CaAg$_{2}$Ga (101) in Pnma, no. 62; r²SCAN; work function: 2.9 eV